Simulation summary

HSE06 on r2SCAN geometries gives an O atom (bonded to 3 In at 2.04 to 2.09 Å) in amorphous In-Zn oxide (In:Zn = 5:1) (defect-free, quenched sample 5) (remark: such values missed their lab check; a learned potential made the glass) a nuclear quadrupole coupling constant C_Q of ¹⁷O of 5.45 MHz.